Computed values

[r²SCAN+U] LuNi₂O₄ (Fd3̄m, #227): heat of formation = -2.0 eV/atom
[r2SCAN] LiAcPuO6 (P312): heat of formation = -2.5 eV/atom
[r2SCAN] V₃RhIr₂ (P4/mmm, #123): heat of formation = -0.5 eV/atom
[r2SCAN] LaMnNi4 (Cmmm): heat of formation = -0.3 eV/atom [observed: LaMnNi4 (P6/mmm): formation enthalpy = -133.9 kJ/mol (298 K)]